Calculated properties

r²SCAN predicts that In2GeS4 in Pnma has a C44 of 25.9 GPa, a C55 of 17.8 GPa and a C66 of 21.9 GPa.

r2SCAN+U gives ZnNiCrO₄ in Imma a cell volume per atom of 10.1 Å³/atom.

r²SCAN predicts that HfCrMn in Pm has a density of states at the Fermi level of 0.63 per eV per atom.

r2SCAN+rVV10 predicts that K₂CeNp₂S₆ in C2/m has a site-resolved magnetic moment (Ce) of 0.64 μB and a site-resolved magnetic moment (Np) of 3.44 μB.